First-principles data

At the DFT-HSE06 level, a complex of gallium-site manganese and gallium-site cadmium in Ga1 N1 (charge +1, spin 1, about Cs symmetry, nucleus: Ga with 4 N at 1.88 to 2.05 Å, 3.26 Å from the atom with the most spin, mean of 2 alike) shows a ⁶⁹Ga quadrupolar coupling constant CQ of 29.0 MHz, a ηQ of 0.37, a local spin population from Voronoi analysis of 0.007 electrons, an atomic s spin population ρs (PAW sphere) of 0.003 electrons, a l = 1 component of the spin population in the atom's PAW sphere of 0.005 electrons and an atomic d spin population ρd (PAW sphere) of -0.001 electrons.